Task: estimate the SevenNet-0 (machine-learned potential) result for rhombohedral CuZnNI (R3m, no. 160) (remark: without LO-TO splitting).
Answer: highest zone-center phonon 348 cm-1